Computed values

crystal, symmetry, system, functional, remark, result
Sc3Ta3Cd2, P-4m2, "+2% biaxial strain in the (100) plane, other dimensions held", DFT-PBE, -, mean density of states in a window of roughly ±0.2 eV centred on EF 0.827 states/eV per atom; total energy per atom referenced to zero strain 10.13 meV atom⁻¹; mean in-plane stress (negative in compression) 4.032 GPa
PtZnSn2, P-3m1, -, optB88-vdW, -, mean density of states in a window of roughly ±0.2 eV centred on EF 0.416 states/eV per atom; average Fermi velocity 8.341 10⁵ m/s
Pd6Ge2Si, P-6, +1% biaxial strain in the (0001) plane, DFT-PBEsol, -, mean density of states in a window of roughly ±0.2 eV centred on EF 0.210 states/eV per atom
AgAl, P-6m2, -, DFT (LDA), -, mean density of states in a window of roughly ±0.2 eV centred on EF 0.236 states/eV per atom; average Fermi velocity 9.869 10⁵ m/s
α-yttrium, -, "+1.5% uniaxial strain along [11-20], other dimensions held", r2SCAN+rVV10, -, mean density of states in a window of roughly ±0.2 eV centred on EF 1.853 states/eV per atom; average Fermi velocity 2.826 10⁵ m/s; total energy per atom referenced to zero strain 1.693 meV atom⁻¹; uniaxial tensile stress (negative in compression) 1.159 GPa
MgRuAs2, R3m, on the lattice of MgRuP2, DFT-PBE, -, mean density of states in a window of roughly ±0.2 eV centred on EF 0.761 states/eV per atom; average Fermi velocity 3.897 10⁵ m/s
PbLaTi2O6, R32, on the lattice of PbLaFe2O6, DFT-PBEsol, -, mean density of states in a window of roughly ±0.2 eV centred on EF 0.252 states/eV per atom
hcp Ta, P63/mmc, -, rSCAN, -, mean density of states in a window of roughly ±0.2 eV centred on EF 1.222 states/eV per atom; average Fermi velocity 5.070 10⁵ m/s
MnFe, Pm-3m, -, DFT-PBEsol, -, mean density of states in a window of roughly ±0.2 eV centred on EF 1.080 states/eV per atom; average Fermi velocity 3.172 10⁵ m/s; near-EF spin polarization 54.42 %; largest single-site spin moment (m_max) 1.598 μ_B
Mo2ReS3Se3, -, two-dimensional crystal, r2SCAN+rVV10, "doubtful: the average over energy may be far from the value at the Fermi level itself, and can even change the other way", mean density of states in a window of roughly ±0.2 eV centred on EF 0.474 states/eV per atom
Hf3Pt, P63/mmc, at 10 GPa, DFT (LDA), -, mean density of states in a window of roughly ±0.2 eV centred on EF 0.955 states/eV per atom
WMo3SeTe7, -, "sheet, +0.5% biaxial strain in its plane", DFT-PBE, -, mean density of states in a window of roughly ±0.2 eV centred on EF 0.263 states/eV per atom
Ag3Au5, I4/mmm, +1% biaxial strain in the (110) plane, DFT-PBEsol, "doubtful: the k-mesh, or the interpolation on it, may be too coarse", mean density of states in a window of roughly ±0.2 eV centred on EF 0.272 states/eV per atom
Re3C, Cmcm, at 6 GPa, DFT-PBEsol, -, mean density of states in a window of roughly ±0.2 eV centred on EF 0.295 states/eV per atom
TiBi, P63/mmc, -, DFT-PBEsol, -, mean density of states in a window of roughly ±0.2 eV centred on EF 0.945 states/eV per atom; average Fermi velocity 2.210 10⁵ m/s
SnGe3, P-4m2, -, DFT-PBEsol, -, mean density of states in a window of roughly ±0.2 eV centred on EF 0.055 states/eV per atom